According to r2SCAN+D3(BJ), PtS<sub>6</sub>SnTi (R3) ((0001)-plane biaxial strain: +2.4%, cell clamped out of plane) has a theoretical E<sub>g</sub>^dir of 0.965 eV.

According to WC, GaAlBAs3 (P3m1) has a theoretical E<sub>g</sub>^dir of 0.194 eV.

According to HSE06 hybrid DFT, As<sub>2</sub>Ga<sub>2</sub>In<sub>3</sub>P<sub>3</sub> (Imm2) ((001)-plane biaxial strain: +2%, cell clamped out of plane) has a theoretical E<sub>g</sub>^dir of 0.912 eV, an energy relative to the unstrained structure of 9.175 meV atom⁻¹ and a ⟨σ<sub>∥</sub>⟩ (tension positive) of 2.868 GPa.

At the r2SCAN meta-GGA level, In2Al3As3Bi2 (Imm2) (remark: doubtful: the gap is so narrow that the bands may be crossed or inverted) shows a theoretical E<sub>g</sub>^dir of 0.030 eV.

According to HSE06 hybrid DFT, Al<sub>3</sub>As<sub>2</sub>P (Cmc2<sub>1</sub>) has a theoretical E<sub>g</sub>^dir of 2.777 eV.

According to HSE06 hybrid DFT, KO<sub>2</sub>Sc (P6<sub>3</sub>/mmc) has a theoretical E<sub>g</sub>^dir of 5.958 eV.

According to DD-r2SCANH+SOC, Cs<sub>2</sub>P<sub>2</sub>Sn (Ibam) has a theoretical E<sub>g</sub>^dir of 2.947 eV.

According to DFT-LDA, Ar (Pm-3n) (6 GPa) has a theoretical E<sub>g</sub>^dir of 8.488 eV. When Ar (solid, Fm-3m) at ambient pressure is measured, the band gap is 14.16 eV (4.2 K, exciton absorption series limit).

According to B1WC, CdGeK<sub>2</sub>Se<sub>4</sub> (I-42m) has a theoretical E<sub>g</sub>^dir of 2.929 eV.

According to HSE06 hybrid DFT, BGaLi<sub>2</sub>S<sub>4</sub> (I-4) has a theoretical E<sub>g</sub>^dir of 4.042 eV.

According to HSE06 hybrid DFT, CaCdP<sub>4</sub>Sn<sub>2</sub> (I-4) has a theoretical E<sub>g</sub>^dir of 1.488 eV.

According to TASK, zinc-blende CdSe (F-43m) (-2.4% uniaxial strain along [111], other dimensions held) has a theoretical E<sub>g</sub>^dir of 1.909 eV. Experiment gives unstrained CdSe (zincblende, F-43m) a band gap of 1.7 eV (300 K).

At the DD-r2SCANH level, Cl<sub>2</sub>LiTl (Cmcm) shows a theoretical E<sub>g</sub>^dir of 5.963 eV.

According to DFT (PBEsol), Al<sub>2</sub>B<sub>3</sub>N<sub>5</sub> (R3m) has a theoretical E<sub>g</sub>^dir of 3.563 eV.

According to TPSSh, CaO<sub>8</sub>P<sub>2</sub>Si (C2/m) has a theoretical E<sub>g</sub>^dir of 7.225 eV.

According to LDA+SOC, C<sub>2</sub>CuNa (P4/mmm) has a theoretical E<sub>g</sub>^dir of 0.778 eV.

At the AM05 level, BaBi<sub>2</sub>S<sub>5</sub>Sr (Cm) (+1.2% shear deformation between [100] and [010]) shows a theoretical E<sub>g</sub>^dir of 1.411 eV.

According to HISS+SOC, Ba2InPO6 (Fm-3m) has a theoretical E<sub>g</sub>^dir of 3.567 eV.

At the DD-r2SCANH level, chalcopyrite N<sub>2</sub>SiZn ((001)-plane biaxial strain: +1%, cell clamped out of plane) shows a theoretical E<sub>g</sub>^dir of 5.347 eV.

According to optB88-vdW, RbNaH2I4 (I222) has a theoretical E<sub>g</sub>^dir of 3.589 eV.

At the HSE06 hybrid DFT level, O<sub>4</sub>SbSc (Cmmm) (uniaxial ε_[010] = +1.6%, ε<sub>⊥</sub> = 0) shows a theoretical E<sub>g</sub>^dir of 3.362 eV.

According to HSE06 hybrid DFT, C<sub>2</sub>CsO<sub>2</sub> (C2/m) (uniaxial ε_[010] = +2.4%, ε<sub>⊥</sub> = 0) has a theoretical E<sub>g</sub>^dir of 4.356 eV.

According to HSE06 hybrid DFT, Lu<sub>2</sub>O<sub>7</sub>Ti<sub>2</sub> (C2/m) (uniaxial ε_[001] = +3%, ε<sub>⊥</sub> = 0) has a theoretical E<sub>g</sub>^dir of 5.505 eV, an energy relative to the unstrained structure of 7.908 meV atom⁻¹ and a σ<sub>uniaxial</sub> (tensile > 0) of 5.901 GPa.

According to B1WC, BiLi<sub>3</sub> (P6<sub>3</sub>/mmc) (fixed Li<sub>3</sub>Sb cell) has a theoretical E<sub>g</sub>^dir of 1.805 eV.